Ga10SbP7As2 (space group No. 6) by revPBE (remark: doubtful: it includes the strain energy of another functional's geometry) => energy relative to the composition-weighted average of Ga5P4As and Ga5Sb4As in their R3m forms 20.21 meV per atom